Simulation summary

Ga2BiSbS4 [P2] was studied in hybrid DFT (HSE06) (remark: doubtful: the cell and its end members may not have kept one structure), where its energy of mixing from GaBiS2 and GaSbS2 in the P2/c structure equals -1.308 meV/atom.